Simulation summary

[r²SCAN] Ag₂CuAl₂ (Imm2), (010) slab, 7.5 Å film: WF = 4.22 eV
[GGA-PBEsol] ordered In₀.₅Al₀.₅N (Pna2₁), (100) slab, 8.6 Å film: surface formation energy = 1.76 J/m2
[r²SCAN] SnGe₁₁ (Pmm2), neutral interstitial lithium atom, 24-atom cell: displacement d_max of the most displaced host atom = 0.112 Å
[r2SCAN+D3(BJ)] Ta2TiSi3C6 (P3m1), neutral Si-on-Ta antisite (site 2 of 2), 36-atom cell: DOS within ~0.4 eV of EF = 0.230 states/eV per atom
[r²SCAN] UMoC₂ (Pnma), (010) slab, 7.9 Å film: average distance from each atom to its closest neighbor = 2.120 Å, film thickness measured between the outermost atomic centers = 6.260 Å, smallest interatomic separation = 1.987 Å
[AM05] Rh₇Al₃ (C2/m), (110) slab, 7.8 Å film: DOS within ~0.2 eV of EF = 0.984 states/eV per atom
[r2SCAN+D3(BJ)] La₆AlSb₂ (P6̄2m), (101̄0) slab, 7.3 Å film: DOS within ~0.2 eV of EF = 1.614 states/eV per atom
[SevenNet-0 (machine-learned potential)] TaSnPtS₆ (P1), niobium replacing tantalum, 1 in 4 (remark: doubtful: it includes the strain energy of another functional's geometry): substitution energy = 0.38 eV
[r²SCAN] SrPtGa₃ (I4mm): lattice parameter a = 4.381 Å, c = 10.64 Å
[DFT-LDA] Zr₂TiS₃Se₃ (Cm), two-dimensional structure, 1 layer: computed band-gap energy = 0.20 eV
[HSE] CdZn3STe3 (Pm), I substituting for Te (site 3 of 6), 1 in 12: computed widest gap in the density of states around EF = 1.670 eV, computed HOMO-LUMO energy gap ΔEHL = 0.000 eV
[r²SCAN] YAgZrS₄ (Imma), neutral interstitial hydrogen atom, 28-atom cell: computed widest gap in the density of states around EF = 1.042 eV, computed HOMO-LUMO energy gap ΔEHL = 0.000 eV
[r²SCAN] FrKAu₄P₂ (I4̄m2), neutral interstitial phosphorus, 32-atom cell: displacement d_max of the most displaced host atom = 0.445 Å
[HSE] Ti₃Ge (Pm3̄n), neutral vacant germanium site, 32-atom cell: DOS within ~0.4 eV of EF = 1.039 states/eV per atom
[r²SCAN] BaSrFeO₄ (Cmcm), neutral interstitial fluorine atom, 28-atom cell: largest single-site spin moment (m_max) = 3.683 Bohr magnetons
[GGA-PBEsol] YAg₅Al₇ (C2), neutral vacant aluminum site (next to 4 Ag and 6 Al), 26-atom cell, from the pure elements: defect formation enthalpy ΔHf = 0.68 eV